Task: estimate the vdW-DF result for a neutral Cd vacancy (VCd) (next to 3 S and 1 Te) in Cd3SSeTe (No. 156) (36 atoms per supercell) (remark: doubtful: the moment doesn't fit the electron count, so bands are partly filled on this k-mesh).
Answer: total spin magnetic moment of the cell 0.664 μB and largest on-site spin moment 0.123 μB

Task: estimate the HSE06@PBE result for the (110) surface of 3C-SiC (F-43m) (15.4 Å film, hydrogen-capped).
Answer: calculated bandgap energy 2.61 eV
As measured, bulk SiC (3C, F-43m) has a band gap of 2.2 eV (bulk).

Q: What does DFT-r2SCAN give for a (11-20) slab of AlBN2 (No. 156) (film 7.1 angstroms in thickness)?
A: The ionization potential is 5.11 eV.

Task: estimate the PET-MAD-S 1.6 (machine-learned potential) result for ordered Sn0.2Si0.8C (No. 8).
Answer: atomic volume 11.4 Å³/atom

Task: estimate the r2SCAN+rVV10 result for a (11-20) slab of ordered Mg0.5Cd0.5S (No. 156) (film 8.1 angstroms in thickness).
Answer: surface energy per unit area 0.62 J m⁻²

Q: What does SevenNet-l3i5 (machine-learned potential) give for a neutral Si vacancy (VSi) (site 2 of 7) in SnSi11 (No. 146) (24-site supercell, μ_Si at the Si-rich limit)?
A: The energy of formation is 2.25 eV.

Q: What does DFT-r2SCAN give for the (110) surface of MnFeNi (Pmmm) (8.0 Å film)?
A: The magnetic moment is 2.25 Bohr magnetons per atom.

Q: What does PET-MAD-S 1.6 (machine-learned potential) give for a sheet of MoSeTe (No. 11) (1-layer-thick film) (remark: doubtful: it includes the strain energy of another functional's geometry)?
A: The ΔE_f is -0.51 eV per atom.